With ωB97M-V//ωB97X-D3(BJ), we obtain for gaseous Mo(vtms)(CO)5 (name: pentacarbonyl(vinyltrimethylsilane)molybdenum) a cation relaxation energy (E_relaxed − E_neutral geometry) of -0.33 eV.
Calculations on gaseous Zr(OMe)4(OMe2) (name: (dimethyl ether)tetramethoxozirconium) with ωB97M-V//ωB97X-D3(BJ) yield a cation relaxation energy (E_relaxed − E_neutral geometry) of -1.14 eV.
Calculations on gaseous Co(CO)2(NO)(PH3) (name: dicarbonyl(nitrosyl)(phosphine)cobalt) with ωB97M-V//ωB97X-D3(BJ) (remark: spin-contaminated) yield a cation relaxation energy (E_relaxed − E_neutral geometry) of -0.61 eV.
With ωB97M-V//ωB97X-D3(BJ), we obtain for gaseous Hf(iPr)(NMe2)3 (name: tris(dimethylamido)(isopropyl)hafnium) a cation relaxation energy (E_relaxed − E_neutral geometry) of -0.78 eV.
Calculations on gaseous La(allyl)3 (name: tris(allyl)lanthanum) with ωB97M-V//ωB97X-D3(BJ) yield a cation relaxation energy (E_relaxed − E_neutral geometry) of -0.54 eV.